First-principles data

With transition-state theory on r²SCAN+rVV10, we obtain for MoO2Cl2 adsorbed on a full inhibitor layer of methanesulfonic acid (bound by MeSO3H → CH3SO3* + ½ H2; 5.6 per nm²) on pristine (100) surface of TiN (10 Pa gas pressure, 1.78 nm² cell) (remark: not checked against measurements; its electronic state is in doubt; with estimated vibrations) a log10(θ) at adsorption-desorption equilibrium for the intact molecule, 400 °C, reactions ignored of -10.0.

With transition-state theory on ωB97M-V//r²SCAN+rVV10, we obtain for Ge2H6 adsorbed on amorphous HfO₂ with 6.7 OH per 100 Å² of surface (1.19 nm² supercell) (remark: not checked against measurements; one patch of a glass that a learned potential made) an Arrhenius desorption activation energy of the intact molecule at 250 °C of 0.58 eV, a log10 of the molecular desorption rate constant in s⁻¹ at 150 °C of 8.6, a log10 of the molecular desorption rate constant in s⁻¹ at 250 °C of 9.9, a log10 of the molecular desorption rate constant in s⁻¹ at 350 °C of 10.8 and a log10 of the molecular desorption rate constant in s⁻¹ at 450 °C of 11.4.

With transition-state theory on rev-vdW-DF2//r²SCAN+rVV10, we obtain for the reaction Ru(tmm)(CO)3 → Ru(tmm)(CO)2* + CO* (Ru(tmm)(CO)3 = tricarbonyl(trimethylenemethane)ruthenium) at a full inhibitor layer of butylsilane (bound by SiH3(nBu) → SiC4H10* + H2; 6.3 per nm²), less one molecule per cell, on clean Ru(0001) (10 Pa gas pressure, 1.57 nm² cell) (remark: not checked against measurements; a higher saddle may lie on the way; a spectator ligand has slipped on or left its metal; from a constrained structure, not a true saddle; other bonds change too; the inhibitors move aside, over an unknown barrier; the product can fall back, so it assumes a further step that takes 1 s; the reference layer relaxed to a lower form; with estimated vibrations) a common logarithm of the net per-site reaction rate in s⁻¹ at 150 °C, competition from other reactions ignored of -41.8, a common logarithm of the net per-site reaction rate in s⁻¹ at 250 °C, competition from other reactions ignored of -36.5 and a common logarithm of the net per-site reaction rate in s⁻¹ at 350 °C, competition from other reactions ignored of -32.9.

With transition-state theory on rev-vdW-DF2//r²SCAN+rVV10, we obtain for the reaction Ru(cymene)(chd·H)* + H2 → Ru(chd·H)(H2)* + cymene (with further changes of bonds) on amorphous SiO2 with 4.1 OH per nm², carrying the product of O-H* + Ru(cymene)(chd) → O-Ru(cymene)(chd·H)* (1.45 nm² cell, gas at 10 Pa) (remark: not checked against measurements; a lower path may exist; one patch of a glass that a learned potential made; the precursor's own reaction is doubtful; the saddle covers only part of the step; the slab has a lower form; with estimated vibrations) an activation energy for reaction out of the adsorbed state from the Arrhenius equation at 250 °C of 1.30 eV, a log k (base 10, k in s⁻¹) for the surface reaction from the adsorbed state at 250 °C of -0.9 and a log10 of the fraction of impinging molecules that react at 250 °C of -12.5.

With transition-state theory on r²SCAN+rVV10, we obtain for the reaction SiH(NMe2)3 → Si(NMe2)3* + H* (SiH(NMe2)3 = tris(dimethylamino)silane) at a full inhibitor layer of aniline (bound by aniline → C6H6N* + ½ H2; 2.7 per nm²), less one molecule per cell, on clean W(110) (10 Pa gas pressure, 1.48 nm² cell) (remark: not checked against measurements; with estimated vibrations) an activation energy for reaction out of the adsorbed state from the Arrhenius equation at 250 °C of 0.41 eV, a base-10 logarithm of the Arrhenius A factor for reaction from the adsorbed precursor state in s⁻¹ at 250 °C of 10.3, a log k (base 10, k in s⁻¹) for the surface reaction from the adsorbed state at 250 °C of 6.4, a log10 of the reverse rate constant in s⁻¹ at 250 °C of 8.8 and a log10 of the fraction of impinging molecules that react at 250 °C of -2.4.

Calculations on the reaction Ru(EtCp)2 → C14H17Ru* + H* (by C-H scission; Ru(EtCp)2 = bis(ethylcyclopentadienyl)ruthenium) at a full inhibitor layer of aniline (bound by aniline → C6H6N* + ½ H2; 3.9 per nm²), less one molecule per cell, on clean Cu(100) (10 Pa gas pressure, 1.01 nm² cell) with transition-state theory on rev-vdW-DF2//r²SCAN+rVV10 (remark: not checked against measurements; assumes that the H is carried off; crowded by its periodic images; the inhibitors move aside, over an unknown barrier; with estimated vibrations) yield a common logarithm of the net per-site reaction rate in s⁻¹ at 150 °C, competition from other reactions ignored of -8.1, a common logarithm of the net per-site reaction rate in s⁻¹ at 250 °C, competition from other reactions ignored of -6.7 and a common logarithm of the net per-site reaction rate in s⁻¹ at 350 °C, competition from other reactions ignored of -5.7.